Calculations on trigonal Al$_{2}$Ga$_{2}$NSb$_{3}$ (P3m1, No. 156) (at the lattice parameters of Ga$_{2}$Al$_{2}$NAs$_{3}$) with HSE06 yield a density of states N(E) averaged over approximately E$_{F}$ ± 0.2 eV of 0.079 states/eV per atom.
Calculations on tetragonal Ga$_{2}$V$_{6}$C (I4/mmm, No. 139) with PBEsol yield a density of states N(E) averaged over approximately E$_{F}$ ± 0.2 eV of 0.842 states/eV per atom.
Calculations on Y5LiIn4 (P4/mmm) (at 3 GPa) with LDA yield a density of states N(E) averaged over approximately E$_{F}$ ± 0.2 eV of 0.689 states/eV per atom.
With PBEsol, we obtain for orthorhombic GaScGe (Cmcm, No. 63) (at the lattice parameters of ScSiGe) a density of states N(E) averaged over approximately E$_{F}$ ± 0.2 eV of 0.398 states/eV per atom, a G$_{H}$ of 40.50 GPa, an isotropic Young's modulus in the Voigt–Reuss–Hill (VRH) scheme of 107.2 GPa, an isotropic Poisson ratio (VRH) of 0.324, a longitudinal wave speed c$_{L}$ in a polycrystal of 5.067 km/s and a transverse sound velocity v$_{t}$ of the polycrystalline aggregate of 2.588 km/s.